Simulation summary

| Formula | Symmetry | Functional | Result |
|---|---|---|---|
| F8K2NpTl | I-4m2, No. 119 | DFT-r2SCAN | μ_0M_s 0.11 T |
| Na2LaCeTi4O12 | C2 | r2SCAN+U | μ_0M_s 0.051 T |
| IrMnZr2 | P4/mmm, No. 123 | DFT-r2SCAN | μ_0M_s 0.35 T; degree of spin polarisation at the Fermi energy -14 % |
| CrTe6Ti2 | P-3m1, No. 164 | r2SCAN+rVV10 | μ_0M_s 0.12 T; degree of spin polarisation at the Fermi energy 16 % |
| AgF6Pt | P-1, No. 2 | DFT-r2SCAN | μ_0M_s 0.11 T |
| CrPd2Te6 | C2/m, No. 12 | r2SCAN+rVV10 | μ_0M_s 0.13 T; degree of spin polarisation at the Fermi energy 21 % |
| Pb2CuNpS5 | Cmc21 | DFT-r2SCAN | μ_0M_s 0.11 T |
| Ag2NiPd8 | C2/m, No. 12 | DFT-r2SCAN | μ_0M_s 0.22 T; degree of spin polarisation at the Fermi energy -46 % |
| Al2MnY6 | P-62m, No. 189 | DFT-r2SCAN | μ_0M_s 0.018 T; degree of spin polarisation at the Fermi energy -43 % |
| Ni3Cu2 | R-3m | DFT-r2SCAN | μ_0M_s 0.37 T; degree of spin polarisation at the Fermi energy -68 % |
| S8VZr3 | R-3m, No. 166 | r2SCAN+rVV10 | μ_0M_s 0.044 T |
| AcGeO6Pt | P312, No. 149 | DFT-r2SCAN | μ_0M_s 0.095 T; degree of spin polarisation at the Fermi energy -98 % |
| CoRh3 | Imm2, No. 44 | DFT-r2SCAN | μ_0M_s 0.81 T; degree of spin polarisation at the Fermi energy -5 % |
| I8Mn2PbRb | P-3, No. 147 | r2SCAN+U+rVV10 | μ_0M_s 0.21 T; degree of spin polarisation at the Fermi energy 100 % |
| CoRh5Y6 | Cmmm, No. 65 | DFT-r2SCAN | μ_0M_s 0.027 T; degree of spin polarisation at the Fermi energy 14 % |
| CuMnSe2 | P-4m2, No. 115 | DFT-r2SCAN | μ_0M_s 0.52 T; degree of spin polarisation at the Fermi energy 100 % |